Simulation summary

Cd(0001)/SrCaGe(100) interface; r2SCAN+rVV10 with HSE06 band edges (remark: this method failed a lab check: a barrier's change between two metals on one substrate); electron barrier: 0.331 eV; hole barrier: 0.525 eV